r2SCAN+rVV10+SOC predicts that Ti$_{2}$Se$_{3}$ (R$\bar{3}$m, rhombohedral) has a density of states within about 0.2 eV of the Fermi level of 0.816 states/eV per atom.

SCAN+rVV10 predicts that Ta$_{2}$W$_{3}$Mo$_{2}$ (R$\bar{3}$m, rhombohedral) has a density of states within about 0.2 eV of the Fermi level of 0.397 states/eV per atom.

TM predicts that RhPt$_{6}$Ag$_{3}$ (P3m1, trigonal) has a density of states within about 0.2 eV of the Fermi level of 1.073 states/eV per atom, a spin polarisation near the Fermi level of 1.17 % and a largest spin moment on one atom of 0.411 μB.

hybrid DFT (HSE06) gives MoPtGa (Cmmm) (+2% uniaxial strain along [100], other dimensions held) (remark: doubtful: it relaxed to a cell whose proportions differ from the given one's by over 8%) a density of states within about 0.2 eV of the Fermi level of 0.284 states/eV per atom, an energy relative to the unstrained cell of 4.213 meV/atom and a uniaxial stress, positive in tension of 4.267 GPa.